Calculated properties

Formula; Space group; System; expt.; Method; Remark; Mean electron effective mass [m_e]
C2Cl4N3P; Cmcm; -; -; rVV10; doubtful; 3.62
InAlO3; R3c; -1.5% biaxial strain in the (0001) plane, other dimensions held; -; HSE06; -; 0.33
Li12As2BiP; Imm2; -; -; GGA-PBEsol; doubtful: the gap is so narrow that the bands may be inverted; 0.28
InScZnO4; R3m; +2% biaxial strain in the (0001) plane; -; GGA-PBEsol; -; 0.25
Mo2S2SeTe; -; atomically thin sheet, +2.4% biaxial strain in its plane; -; HSE12s; -; 0.39
Na2YLaO4; P2/m; -; -; GGA-PBEsol; -; 0.45
C2H6N10O2; P-1; at 4.5 GPa; -; GLLB-SC; -; 2.87
Pb2Mg6Se4Te3S; Fmm2; -3% biaxial strain in the (001) plane; -; PBEsol+D3(BJ); -; 0.39
β-vanadia; -; +3% uniaxial strain along [010], other dimensions held; -; rev-vdW-DF2; doubtful: the result may have an error that comes from the set-up or the analysis; 1.14
Zn8SeTe7; Pmm2; -; -; r²SCAN; -; 0.13
cesium manganese iodide; Pm-3m; -; -; GAM; -; 0.24
neon; Im-3m; +2% biaxial strain in the (001) plane; unstrained Ne (solid, Fm-3m): electron mass 0.5 m_e (from Wannier series of methyl iodide impurity, impurity absorption spectra); TASK; -; 0.77